Computed values

r²SCAN run on ordered Sn0.25Si0.75O2 in Fmm2, #42 finished: ρ = 2.302 g/cm³, average distance from each atom to its closest neighbor = 1.629 angstrom, length of lattice vector a = 5.415 angstrom, length of lattice vector b = 12.92 angstrom, c lattice constant = 13.65 angstrom, average Sn-site bond length (4 nearest neighbors) = 1.906 angstrom
r²SCAN run on rocksalt lithium iodide finished: ρ = 4.127 g/cm³, average distance from each atom to its closest neighbor = 2.997 angstrom, length of lattice vector a = 5.995 angstrom, average Li-site bond length (6 nearest neighbors) = 2.997 angstrom; vs measured: density = 4.06 g/cm³ (298 K), a = 6.01 Å (rock salt)
r²SCAN run on CuAu-I ordered In0.5Ga0.5As finished: ρ = 5.437 g/cm³, average distance from each atom to its closest neighbor = 2.518 angstrom, length of lattice vector a = 4.156 angstrom, c lattice constant = 5.912 angstrom, average As-site bond length (4 nearest neighbors) = 2.552 angstrom
PBE run on wurtzite gallium antimonide in P63mc, #186 finished: ρ = 5.301 g/cm³, average distance from each atom to its closest neighbor = 2.688 angstrom, length of lattice vector a = 4.380 angstrom, c lattice constant = 7.219 angstrom, min. NN distance for Ga = 2.688 angstrom; vs measured: GaSb (sphalerite, F-43m): density = 5.619 g/cm³